First-principles data

α-cristobalite SiO2(101) with 4.9 Si-H per nm², reaction Si-H* + SiMe3(NMe2) → Si-NMe2* + SiHMe3 (SiMe3(NMe2) = (dimethylamino)trimethylsilane), 1.63 nm² cell, gas at 10 Pa by transition-state theory on HSE06-D3(BJ)//r2SCAN+rVV10 (remark: not checked against measurements) → log10 of the rate constant of desorption of the gaseous product in s⁻¹ (250 °C) 12.7